Computed values

compound; symmetry; system; theory; remark; result
Cd4Te3S; Pmn21; (100) surface, ending in Cd2TeS over Cd and, on the other side, ending in Cd over 2 Te; r²SCAN+rVV10; -; "surface energy averaged over both terminations 0.37 J m⁻²; mean tensile surface stress τ (in-plane average) 0.3 N/m"
tetragonal SiSe₂; I4̄2d; point defect V(Si); r²SCAN+rVV10 with HSE06 band edges; further charges may be stable; free-to-bound emission linewidth at 300 K (hole capture in charge state -1) 0.51 eV
trigonal In₂Mg₂S₅; P3̄m1; -; hybrid DFT (HSE06); -; calculated band gap of the monolayer 2.40 eV
Cd4TeSe3; Pmm2; Li on Cd's site, site 1b at 0 0.5 0.04; DD-RSH-CAM; -; "(0/-1) defect level above the top of the valence band 0.05 eV; (0/-1) defect level below the bottom of the conduction band 1.65 eV"
α-quartz SiO₂; -; N–vacancy pair moving on the O sublattice, -1 charge state; DFT (r2SCAN); "At the highest saddle the closed shell isn't the lowest electronic state; this method missed its lab check"; migration energy barrier in the [0 0 1] direction 4.83 eV
monoclinic Pd₄Fe₃; C2/m; (001) face, Pd-terminated, with Pd and Fe beneath; DFT (r2SCAN); -; surface energy σ 1.69 J m⁻²
Ba2AsSe3Br; Pnma; N on Se's site, site 8d at 0.21 0.0 0.42, in the growth that favours it most; r²SCAN+rVV10 with HSE06 band edges; -; "charge-state +1 formation energy (E_F at the VB maximum) 3.31 eV; charge-state 0 formation energy (E_F at the VB maximum) 3.43 eV; charge-state -1 formation energy (E_F at the VB maximum) 4.37 eV"
triclinic Na₂S₂O₇; P1̄; (100) face, O-terminated, with NaO beneath, from the bulk band edges; DFT (r2SCAN); -; electron affinity 1.37 eV
MgTi₀.₂₅Ge₀.₇₅O₃; R3̄; chemically disordered alloy; DFT (r2SCAN); -; volume 9.8 Å^3/atom
theta-Al₂O₃; -; point defect V(Al), 4i site at (0.09, 0, 0.3); r²SCAN with HSE06 band edges; -; "unpaired-spin count for q = -2 1; unpaired-spin count for q = -3 0.00"
Zn2TiO4; P4322; O vacancy, site 8d at 0.02 0.26 0.25; r²SCAN with HSE06 band edges; further charges may be stable; free-to-bound emission linewidth at 300 K (hole capture in charge state 0) 0.67 eV
TaNb2C3; C2/m; -; DFT (r2SCAN); -; "Ta–C nearest-neighbor distance 2.22 Å; Nb–C nearest-neighbor distance 2.24 Å"